DFT results

tetragonal MnPd in No. 123 / r²SCAN (remark: not the ground state) / magnetic moment: 2.29 μB per atom
WGe2 in I4/mmm / LAK / calculated band gap: 0.00 eV
orthorhombic S8Ta2VW in No. 44, at 1.5 GPa / TM / calculated band gap: 0.00 eV
Cs3NaNb4O12 in Im-3m / r²SCAN / calculated band gap: 1.76 eV